First-principles data

| formula | case | functional | remark | result |
|---|---|---|---|---|
| amorphous Si$_{28}$B$_{24}$N$_{54}$C$_{8}$H$_{10}$ cell representing SiBCN with 8 at.% H | reaction B-C + H2 → B-H + H-C of one molecule with one B-C bond, at one 1.42 Å bond picked for a low product, with the attacked B bonded to 1 N and 1 C, and the leaving C to 1 B and 2 Si at angles of 117° and 125° to the bond | PBE0-D3(BJ) on r2SCAN+rVV10 geometries | the glass is a bond-switching model; this glass's gap and easiest reactions may be those of defects | computed gap of the cell at Γ (before the molecule comes) 4.09 eV; computed gap of the cell at Γ (with the molecule beside it, before it reacts) 4.09 eV |
| amorphous SiCN:H dielectric whose H atomic fraction is 39% (represented by Si$_{36}$N$_{22}$C$_{28}$H$_{54}$) | reaction Si-N + HBr → Si-Br + H-N of one molecule with one Si-N bond, at one 1.77 Å bond picked as typical, with the attacked Si bonded to 3 N and 1 C, and the leaving N to 3 Si at angles of 118° and 122° to the bond | PBE0-D3(BJ) on r2SCAN+rVV10 geometries | the glass is a bond-switching model; the molecule is no longer intact at the start | computed gap of the cell at Γ (with the molecule beside it, before it reacts) 5.42 eV |
| glassy Si$_{2}$N$_{2}$O | reaction Si-N + NH3 → Si-NH2 + H-N of one molecule with one Si-N bond, at one 1.69 Å bond picked as typical, with the attacked Si bonded to 1 O and 3 N, and the leaving N to 3 Si at angles of 90° and 156° to the bond | r2SCAN+rVV10 | a learned potential made the glass | computed gap of the cell at Γ (before the molecule comes) 3.21 eV; computed gap of the cell at Γ (with the molecule beside it, before it reacts) 3.26 eV |
| amorphous Si:H at 10 at.% H concentration (cell composition H$_{12}$Si$_{108}$) | reaction Si-Si + H2O → Si-OH + H-Si of one molecule with one Si-Si bond, at one 2.43 Å bond picked for a low transition state and for a low product, with the attacked Si bonded to 4 Si, and the leaving Si to 4 Si at angles of 62°, 91° and 119° to the bond | PBE0-D3(BJ) on r2SCAN+rVV10 geometries | a learned potential made the glass | computed gap of the cell at Γ (before the molecule comes) 2.23 eV; computed gap of the cell at Γ (with the molecule beside it, before it reacts) 2.24 eV; computed gap of the cell at Γ (in the product) 2.24 eV |
| glassy Zr$_{2}$Al$_{2}$O$_{7}$ | reaction Zr-O + HF → Zr-F + H-O of one molecule with one Zr-O bond, at one 2.22 Å bond picked for a low product, with the attacked Zr bonded to 7 O, and the leaving O to 3 Zr at angles of 87° and 104° to the bond | r2SCAN+rVV10 | a learned potential made the glass; the molecule splits at another bond first | computed gap of the cell at Γ (in the product) 4.29 eV |
| amorphous Y2O3 | reaction Y-O + H2O → Y-OH + H-O of one molecule with one Y-O bond, at one 2.18 Å bond picked as typical, with the attacked Y bonded to 6 O, and the leaving O to 5 Y at angles of 85°, 103°, 118° and 150° to the bond | PBE0-D3(BJ) on r2SCAN+rVV10 geometries | a learned potential made the glass; the molecule falls apart with no barrier; the attacked bond doesn't fully break | computed gap of the cell at Γ (in the product) 6.15 eV |
| amorphous SiO$_{2}$ containing one OH for every six silicon atoms (simulated as Si$_{36}$O$_{75}$H$_{6}$) | reaction Si-OH + H2O → Si-OH + H2O of one molecule with one Si-OH bond, at one 1.62 Å bond picked for a low product, with the attacked Si bonded to 4 O, and the leaving O to 1 H and 1 Si at an angle of 116° to the bond | PBE0-D3(BJ) on r2SCAN+rVV10 geometries | the glass is a bond-switching model; leaves out any barrier to the bond's final parting | computed gap of the cell at Γ (at the transition state) 7.84 eV |
| glassy Nb$_{2}$O$_{5}$ | reaction Nb-O + H2O → Nb-OH + H-O of one molecule with one Nb-O bond, at one 1.91 Å bond picked as typical, with the attacked Nb bonded to 5 O, and the leaving O to 2 Nb at an angle of 151° to the bond | PBE0-D3(BJ) on r2SCAN+rVV10 geometries | a learned potential made the glass; the attacked bond doesn't fully break | computed gap of the cell at Γ (at the transition state) 5.06 eV; computed gap of the cell at Γ (in the product) 5.05 eV |
| organosilicate glass (SiCOH) with two methyl groups to three Si (modelled as Si27C18O45H54) | reaction Si-O + H2S → Si-SH + H-O of one molecule with one Si-O bond, at one 1.63 Å bond picked for a low transition state, with the attacked Si bonded to 4 O, and the leaving O to 2 Si at an angle of 126° to the bond | PBE0-D3(BJ) on r2SCAN+rVV10 geometries | the glass is a bond-switching model | computed gap of the cell at Γ (before the molecule comes) 7.88 eV; computed gap of the cell at Γ (with the molecule beside it, before it reacts) 6.45 eV; computed gap of the cell at Γ (at the transition state) 6.49 eV; computed gap of the cell at Γ (in the product) 7.04 eV |
| organosilicate glass (SiCOH) with 25% of the bridging O atoms replaced by CH$_{2}$ (Si$_{32}$C$_{16}$O$_{48}$H$_{32}$ supercell) | reaction Si-O + HBr → Si-Br + H-O of one molecule with one Si-O bond, at one 1.63 Å bond picked for a low transition state, with the attacked Si bonded to 3 O and 1 C, and the leaving O to 2 Si at an angle of 130° to the bond | r2SCAN+rVV10 | the glass is a bond-switching model; the attacked bond doesn't fully break | computed gap of the cell at Γ (at the transition state) 4.86 eV; computed gap of the cell at Γ (in the product) 4.74 eV |
| non-crystalline SiOₓ of composition x = 1.75 (Si$_{40}$O$_{70}$ cell) | reaction Si-O + NH3 → Si-NH2 + H-O of one molecule with one Si-O bond, at one 1.63 Å bond picked for a low transition state, with the attacked Si bonded to 4 O, and the leaving O to 2 Si at an angle of 137° to the bond | r2SCAN+rVV10 | the glass is a bond-switching model | computed gap of the cell at Γ (before the molecule comes) 4.81 eV; computed gap of the cell at Γ (with the molecule beside it, before it reacts) 4.85 eV; computed gap of the cell at Γ (at the transition state) 4.89 eV; computed gap of the cell at Γ (in the product) 4.91 eV |
| glassy Hf$_{2}$Si$_{2}$O$_{5}$N$_{2}$ | reaction Hf-O + H2O → Hf-OH + H-O of one molecule with one Hf-O bond, at one 1.89 Å bond picked as typical, with the attacked Hf bonded to 3 O and 2 N, and the leaving O to 1 Si and 1 Hf at an angle of 157° to the bond | PBE0-D3(BJ) on r2SCAN+rVV10 geometries | a learned potential made the glass | computed gap of the cell at Γ (before the molecule comes) 4.96 eV; computed gap of the cell at Γ (with the molecule beside it, before it reacts) 4.97 eV |
| amorphous Si$_{40}$O$_{40}$N$_{18}$C$_{10}$H$_{14}$ cell representing SiOCN with 11 at.% H | reaction Si-O + NH3 → Si-NH2 + H-O of one molecule with one Si-O bond, at one 1.68 Å bond picked for a low transition state, with the attacked Si bonded to 2 O, 1 N and 1 C, and the leaving O to 2 Si at an angle of 153° to the bond | r2SCAN+rVV10 | the glass is a bond-switching model; the highest of 2 saddles | computed gap of the cell at Γ (at the transition state) 4.56 eV |
| amorphous Ta3N5 | reaction Ta-N + HF → Ta-F + H-N of one molecule with one Ta-N bond, at one 1.91 Å bond picked as typical, with the attacked Ta bonded to 5 N, and the leaving N to 3 Ta at angles of 118° and 127° to the bond | PBE0-D3(BJ) on r2SCAN+rVV10 geometries | a learned potential made the glass; the molecule splits at another bond first; the attacked bond doesn't fully break | computed gap of the cell at Γ (in the product) 2.96 eV |
| glassy GeO$_{2}$ | reaction Ge-O + HF → Ge-F + H-O of one molecule with one Ge-O bond, at one 1.76 Å bond picked as typical, with the attacked Ge bonded to O at 1.75, O at 1.76, O at 1.77 and O at 1.77 Å, and the leaving O to 2 Ge at an angle of 126° to the bond | PBE0-D3(BJ) on r2SCAN+rVV10 geometries | a learned potential made the glass; the attacked bond doesn't fully break | computed gap of the cell at Γ (at the transition state) 5.69 eV; computed gap of the cell at Γ (in the product) 5.51 eV |
| organosilicate glass (SiCOH) with CH3/Si = 1/3 (Si$_{30}$C$_{10}$O$_{55}$H$_{30}$ model) | reaction Si-O + HCl → Si-Cl + H-O of one molecule with one Si-O bond, at one 1.62 Å bond picked for a low transition state, with the attacked Si bonded to 4 O, and the leaving O to 2 Si at an angle of 122° to the bond | PBE0-D3(BJ) on r2SCAN+rVV10 geometries | the glass is a bond-switching model | computed gap of the cell at Γ (before the molecule comes) 8.08 eV; computed gap of the cell at Γ (with the molecule beside it, before it reacts) 8.08 eV; computed gap of the cell at Γ (at the transition state) 7.32 eV; computed gap of the cell at Γ (in the product) 7.98 eV |
| B- and P-doped silica glass with B:P:Si = 3:2:14 (simulated as Si$_{28}$B$_{6}$P$_{4}$O$_{75}$) | reaction B-O + NH3 → B-NH2 + H-O of one molecule with one B-O bond, at one 1.38 Å bond picked for a low transition state, with the attacked B bonded to 3 O, and the leaving O to 1 B and 1 P at an angle of 140° to the bond | PBE0-D3(BJ) on r2SCAN+rVV10 geometries | the glass is a bond-switching model | computed gap of the cell at Γ (before the molecule comes) 7.81 eV; computed gap of the cell at Γ (with the molecule beside it, before it reacts) 7.58 eV; computed gap of the cell at Γ (at the transition state) 7.71 eV; computed gap of the cell at Γ (in the product) 7.72 eV |
| amorphous hydrogenated silicon nitride (SiN:H) with 20 atomic percent hydrogen (simulation cell Si$_{44}$N$_{62}$H$_{26}$) | reaction Si-H + H2S → Si-SH + H2 of one molecule with one Si-H bond, at one 1.47 Å bond picked as typical, with the attacked Si bonded to 1 H and 3 N, and the leaving H to 1 Si | PBE0-D3(BJ) on r2SCAN+rVV10 geometries | the glass is a bond-switching model | computed gap of the cell at Γ (before the molecule comes) 5.71 eV; computed gap of the cell at Γ (with the molecule beside it, before it reacts) 5.75 eV; computed gap of the cell at Γ (in the product) 5.77 eV |
| glassy Si$_{4}$O$_{5}$N$_{2}$ | reaction Si-O + H2O → Si-OH + H-O of one molecule with one Si-O bond, at one 1.62 Å bond picked as typical, with the attacked Si bonded to 4 O, and the leaving O to 2 Si at an angle of 128° to the bond | PBE0-D3(BJ) on r2SCAN+rVV10 geometries | a learned potential made the glass; the highest of 2 saddles | computed gap of the cell at Γ (at the transition state) 6.10 eV |
| glassy TiO$_{2}$ | reaction Ti-O + H2O → Ti-OH + H-O of one molecule with one Ti-O bond, at one 1.92 Å bond picked as typical, with the attacked Ti bonded to 6 O, and the leaving O to 3 Ti at angles of 97° and 155° to the bond | PBE0-D3(BJ) on r2SCAN+rVV10 geometries | a learned potential made the glass; the attacked bond doesn't fully break | computed gap of the cell at Γ (in the product) 4.71 eV |
| amorphous Si$_{40}$C$_{44}$H$_{60}$ (SiC:H, [H] = 42 at.%) | reaction Si-H + HF → Si-F + H2 of one molecule with one Si-H bond, at one 1.49 Å bond picked for a low transition state, with the attacked Si bonded to H at 1.49, C at 1.85, C at 1.93 and C at 1.97 Å, and the leaving H to 1 Si | PBE0-D3(BJ) on r2SCAN+rVV10 geometries | the glass is a bond-switching model | computed gap of the cell at Γ (before the molecule comes) 4.47 eV; computed gap of the cell at Γ (with the molecule beside it, before it reacts) 4.46 eV; computed gap of the cell at Γ (at the transition state) 4.47 eV; computed gap of the cell at Γ (in the product) 4.48 eV |
| glassy Na$_{2}$Si$_{2}$O$_{5}$ | reaction Na-O + H2O → Na-OH + H-O of one molecule with one Na-O bond, at one 2.23 Å bond picked as typical, with the attacked Na bonded to 5 O, and the leaving O to 1 Si and 3 Na at angles of 97°, 97° and 134° to the bond | r2SCAN+rVV10 | a learned potential made the glass | computed gap of the cell at Γ (before the molecule comes) 4.21 eV; computed gap of the cell at Γ (with the molecule beside it, before it reacts) 4.29 eV |
| glassy CaMgSi$_{2}$O$_{6}$ | reaction Si-O + H2O → Si-OH + H-O of one molecule with one Si-O bond, at one 1.7 Å bond picked for a low transition state, with the attacked Si bonded to 5 O, and the leaving O to 2 Si at an angle of 126° to the bond | r2SCAN+rVV10 | a learned potential made the glass | computed gap of the cell at Γ (before the molecule comes) 4.63 eV; computed gap of the cell at Γ (with the molecule beside it, before it reacts) 4.70 eV; computed gap of the cell at Γ (at the transition state) 4.59 eV; computed gap of the cell at Γ (in the product) 4.73 eV |
| PSG with a 1:8 P:Si atomic ratio (modeled as Si$_{32}$P$_{4}$O$_{74}$) | reaction P=O + HF → P(F)-OH of one molecule with one P=O bond, at one 1.46 Å bond picked as typical, with the attacked P bonded to 4 O, and the double bond's O to 1 P | PBE0-D3(BJ) on r2SCAN+rVV10 geometries | the glass is a bond-switching model | computed gap of the cell at Γ (before the molecule comes) 7.85 eV; computed gap of the cell at Γ (with the molecule beside it, before it reacts) 7.86 eV; computed gap of the cell at Γ (at the transition state) 7.87 eV; computed gap of the cell at Γ (in the product) 7.84 eV |
| glassy HfO$_{2}$ | reaction Hf-O + HBr → Hf-Br + H-O of one molecule with one Hf-O bond, at one 2.12 Å bond picked as typical, with the attacked Hf bonded to 6 O, and the leaving O to 4 Hf at angles of 89°, 102° and 137° to the bond | PBE0-D3(BJ) on r2SCAN+rVV10 geometries | a learned potential made the glass | computed gap of the cell at Γ (before the molecule comes) 6.33 eV |
| glassy MgSiO$_{3}$ | reaction Si-O + H2O → Si-OH + H-O of one molecule with one Si-O bond, at one 1.62 Å bond picked as typical, with the attacked Si bonded to 4 O, and the leaving O to 1 Si and 2 Mg at angles of 98° and 130° to the bond | PBE0-D3(BJ) on r2SCAN+rVV10 geometries | a learned potential made the glass; the attacked bond doesn't fully break | computed gap of the cell at Γ (at the transition state) 6.48 eV; computed gap of the cell at Γ (in the product) 6.43 eV |
| hydrogenated amorphous silicon carbonitride (SiCN:H) with 21% H (modelled as Si46N32C26H28) | reaction Si-N + NH3 → Si-NH2 + H-N of one molecule with one Si-N bond, at one 1.73 Å bond picked as typical, with the attacked Si bonded to 1 H, 2 N and 1 C, and the leaving N to 3 Si at angles of 123° and 126° to the bond | PBE0-D3(BJ) on r2SCAN+rVV10 geometries | the glass is a bond-switching model; this glass's gap and easiest reactions may be those of defects | computed gap of the cell at Γ (before the molecule comes) 3.19 eV; computed gap of the cell at Γ (with the molecule beside it, before it reacts) 2.98 eV |
| glassy Al$_{2}$O$_{3}$ | reaction Al-O + NH3 → Al-NH2 + H-O of one molecule with one Al-O bond, at one 1.88 Å bond picked for a low transition state, with the attacked Al bonded to 5 O, and the leaving O to 3 Al at angles of 94° and 131° to the bond | r2SCAN+rVV10 | a learned potential made the glass; the attacked bond doesn't fully break | computed gap of the cell at Γ (at the transition state) 4.36 eV; computed gap of the cell at Γ (in the product) 4.31 eV |
| organosilica glass (SiCOH) with equimolar CH3 and Si (model composition Si$_{22}$C$_{22}$O$_{33}$H$_{66}$) | reaction Si-O + HF → Si-F + H-O of one molecule with one Si-O bond, at one 1.63 Å bond picked as typical, with the attacked Si bonded to 3 O and 1 C, and the leaving O to 2 Si at an angle of 148° to the bond | r2SCAN+rVV10 | the glass is a bond-switching model; a higher saddle may lie on the way | computed gap of the cell at Γ (at the transition state) 5.89 eV |
| fluorinated silica glass (SiOF) at 7 at.% F (simulated as Si$_{36}$F$_{8}$O$_{68}$) | reaction Si-O + HF → Si-F + H-O of one molecule with one Si-O bond, at one 1.63 Å bond picked as typical, with the attacked Si bonded to 4 O, and the leaving O to 2 Si at an angle of 130° to the bond | PBE0-D3(BJ) on r2SCAN+rVV10 geometries | the glass is a bond-switching model | computed gap of the cell at Γ (before the molecule comes) 8.47 eV; computed gap of the cell at Γ (with the molecule beside it, before it reacts) 8.45 eV; computed gap of the cell at Γ (at the transition state) 8.45 eV; computed gap of the cell at Γ (in the product) 8.34 eV |
| amorphous Si-O-C network in which 9% of the atoms are C and none are H (model stoichiometry Si$_{42}$C$_{10}$O$_{64}$) | reaction Si-C + H2 → Si-H + H-C of one molecule with one Si-C bond, at one 1.92 Å bond picked as typical, with the attacked Si bonded to 2 O and 2 C, and the leaving C to 4 Si at angles of 100°, 110° and 113° to the bond | PBE0-D3(BJ) on r2SCAN+rVV10 geometries | the glass is a bond-switching model | computed gap of the cell at Γ (before the molecule comes) 6.71 eV; computed gap of the cell at Γ (with the molecule beside it, before it reacts) 6.72 eV; computed gap of the cell at Γ (at the transition state) 5.81 eV; computed gap of the cell at Γ (in the product) 6.59 eV |